{"formula": "interstitial H near the interface of SiO2 on relaxed Si0.25Ge0.75(001)", "case": "1.8 Å into the Si0.25Ge0.75 from interface 2, bonded to 1 Ge + 1 Si at charge +1, bonded to 1 Si at charge -1", "xc": "DFT-HSE06", "remark": "one site in one model; a metastable level; this method missed its lab check; includes rebonding", "E_T,vert(+1→0) − E_V(Si0.25Ge0.75) [eV]": 0.77, "lattice relaxation energy following the vertical +1 → 0 transition [eV]": 0.54, "E_T,vert(0→+1) − E_V(Si0.25Ge0.75) [eV]": -0.36, "lattice relaxation energy following the vertical 0 → +1 transition [eV]": 0.59, "ΔQ (+1/0) [amu^½ Å]": 4.6}